bare C54-TiSi2(001), full inhibitor layer of butylphosphonic acid (bound by BuPO3H2 → PC4H10O3* + H*), 1.57 nm² cell, 3.8 molecules per nm² by r²SCAN+rVV10 (remark: sensitive to the site; some protons have moved; the slab has a lower form) -> work function 3.43 eV
baddeleyite (ZrO2), N substitutional on O neighboring a H interstitial defect (N_O–H_i), charge +1, spin 1/2, on the O site with 3 Zr at a mean 2.09 Å, about C1 symmetry, nucleus: N with 1 H at 1.03 Å and 3 Zr at 2.21 to 2.37 Å, part of the defect and with the most spin by HSE06 (remark: this charge is never the stable one) -> net p spin on the atom (in its PAW sphere) 0.521 electrons
aqueous cleavage of the Ge-H bond of GeH(GeH3)2-H (a cluster model of germanium) by OH⁻ with N(CH3)4⁺, 3 additional explicit water molecules, 1 M preassociated etchant, direct pathway without adduct formation by PBE0-D3(BJ)/SMD//B3LYP-D4 (remark: this method missed its lab check; the change with temperature is unreliable; rough, as its top isn't a saddle; ωB97M-V's barriers for Ge and SiGe are far above those from measured etch rates) -> log10 of the Eyring rate per bond in s⁻¹ (80 °C, 1 mol/L of preassociated etchant) -4.9
amorphous oxide with a metal composition of In:Ga:Zn = 1:1:4, O atom (bonded to 4 Zn; 2.98 Å from the defect) at interstitial H (charge +1; as a hydroxyl; nearest metals Zn at 2.4 Å, Zn at 2.4 Å, Zn at 2.5 Å, Zn at 2.7 Å and Zn at 2.8 Å) by r2SCAN (remark: such values missed their lab check; a learned potential made the glass) -> quadrupole coupling C_Q of ¹⁷O 1.64 MHz, field-gradient asymmetry η 0.60
amorphous HfO2 with 6.7×10¹⁴ OH/cm², reaction Ru(cymene)(chd) → Ru(cymene)* + chd (Ru(cymene)(chd) = (1,3-cyclohexadiene)(p-cymene)ruthenium), cell footprint 1.19 nm² by optB88-vdW//r²SCAN+rVV10 (remark: r2SCAN+rVV10 missed its lab check on barriers; a lower path may exist; crowded by its periodic images; one patch of a glass that a learned potential made) -> activation barrier (from the adsorbed state) 3.15 eV, transition-state energy (relative to the separated reactants) 1.55 eV
clean Cu(111), ordered monolayer of the sulfonic acid C4H10O3S (R-SO3H → RSO3* + ½ H2, R = butyl), molecular coverage 3.64 nm⁻², 1 per periodic cell by rev-vdW-DF2 (remark: this kind of calculation missed its lab check) -> monolayer thickness (from the uncoated surface's top atom to the molecules', not counting H) 6.5 Å
4H-SiC (space group P6_3mc), Ga substitutional on Si neighboring a missing C atom (Ga_Si–v_C), h site of Si, k site of C, net magnetization 1 μB in the 0 charge state and 0 μB in the -1 charge state, 0 charge state in a metastable structure by r2SCAN (remark: a lower electronic state was found; such values missed their lab check) -> emission width at 0 K (hole capture at charge -1) 0.39 eV
beta-Ga2O3 (space group C2/m), Al substitutional on Ga neighboring the O self-interstitial (Al_Ga–O_i), charge -1, spin 1/2, on the Ga site with 6 O at a mean 2.00 Å, about C1 symmetry, nucleus: O with 2 Ga at 1.99 to 2.00 Å and 2 O at 2.12 to 2.13 Å, part of the defect and with the most spin by HSE06 (remark: this charge is never the stable one) -> net p spin on the atom (in its PAW sphere) 0.611 electrons
amorphous In-Zn oxide (In:Zn = 1:5), Zn atom (with a share of the trapped electrons; neighbours O at 2.01, 2.02 and 2.11 Å; nearest metal Zn at 2.54 Å; 2.5 Å from the defect) at an O vacancy holding one H (charge -1; as H on metal; the missing O was bonded to 1 In and 3 Zn; nearest metals Zn at 1.8 Å, Zn at 2.2 Å, In at 2.3 Å, Zn at 2.5 Å and Zn at 3.1 Å) by HSE06 ΔSCF on r²SCAN geometries (remark: not checked against measurements; a learned potential made the glass; it may ionize in a larger cell; metals trap two of the electrons, and in HSE06 such forms are almost never as stable as charge +1; without the cell's charged background, about 0.2 eV higher per unit of positive charge) -> core-level Zn 2p binding-energy shift (relative to its element's mean in the defect-free film) -0.15 eV
Al_Hf substitutional defect in the Pt(111)/m-HfO2(010)/Pt(111) heterostructure, in monoclinic HfO2, 10.5 Å from the outermost electrode layer at interface 2, site with 7 O nearest neighbours, areal density 9.4×10¹³ cm⁻² by LAK (remark: one site in one model; run without spin) -> charge state at the electrode's Fermi level -1 e, number of Bader electrons that the electrode gains from the defect -0.42, Bader charge of the Al atom 2.60 e
reaction CoCl2(PH3)(g) + e⁻ → CoCl(PH3)⁻(g) + Cl(g) by PBE0-D3(BJ)//ωB97X-D3(BJ) (remark: not checked against measurements) -> thermochemical threshold energy at 0 K 2.74 eV
zero-bias MIM junction of FE Hf0.5Zr0.5O2(001) (Pca2_1) with Mo(110) on both sides, 8 cation planes thick, ordered alloy, bcc Mo strained to fit the film, abrupt single-domain model, polarization counted from cubic fluorite, with 1/2 O removed for each outermost cation at its top interface, polarized away from the top interface by PBEsol with a finer k-mesh on r²SCAN+rVV10 geometries (remark: the same calculation in HSE06 missed its lab check) -> electron barrier (interface that the polarization points away from) 1.24 eV, electron barrier (interface that the polarization points toward) 1.22 eV, hole barrier (interface that the polarization points away from) 2.81 eV, hole barrier (interface that the polarization points toward) 2.82 eV